Q: What does r2SCAN give for a Mo atom occupying an As lattice site in Co2AsO4Cl (space group P21/m) (on 1 of 4 sublattice sites)?
A: The cell spin magnetic moment is 23 μB and the maximum local spin moment is 2.591 μB.

Q: What does r2SCAN+rVV10 give for a two-dimensional (2D) nanosheet of VZrHfS6 (space group R3) (2 layers thick)?
A: The net magnetic moment μ is 0.11 Bohr magnetons per atom.